Computed values

When the reaction Si-CH3 + H2 → Si-H + CH4 of one molecule with one Si-CH3 bond in organosilicate glass (SiCOH) with two methyl groups to three Si (modelled as Si27C18O45H54) (at one 1.83 Å bond picked as typical, with the attacked Si bonded to 3 O and 1 C, and the leaving C to 3 H and 1 Si at angles of 109°, 110° and 113° to the bond, with the molecule beside it, before it reacts) is calculated with r2SCAN+rVV10 (remark: the glass is a bond-switching model), the QTAIM charge of the attacked Si center is 3.15 e, the partial charge (Bader) on the leaving C is -0.74 e, the Bader charge on the attacking H atom of the molecule is -0.02 e and the q_Bader(transferred H) is 0.02 e.

We ran r2SCAN+rVV10 on the reaction Si-H + HBr → Si-Br + H2 of one molecule with one Si-H bond in hydrogenated amorphous silicon carbonitride (SiCN:H) with 39% H (modelled as Si36N22C28H54) (at one 1.47 Å bond picked as typical, with the attacked Si bonded to 1 H and 3 N, and the leaving H to 1 Si, at the transition state) (remark: the glass is a bond-switching model) and found that its QTAIM charge of the attacked Si center is 2.97 e, its partial charge (Bader) on the leaving H is -0.19 e, its Bader effective charge of the Br atom originating from the molecule is -0.63 e and its q_Bader(transferred H) is 0.08 e.

We ran r2SCAN+rVV10 on the reaction Si-C + H2O → Si-OH + H-C of one molecule with one Si-C bond in amorphous Si40C44H60 (SiC:H, [H] = 42 at.%) (at one 1.92 Å bond picked for a low transition state, with the attacked Si bonded to 1 H and 3 C, and the leaving C to 4 Si at angles of 82°, 110° and 130° to the bond, in the product) (remark: the glass is a bond-switching model) and found that its QTAIM charge of the attacked Si center is 2.87 e, its partial charge (Bader) on the leaving C is -2.07 e, its Bader effective charge of the O atom originating from the molecule is -1.46 e and its q_Bader(transferred H) is 0.07 e.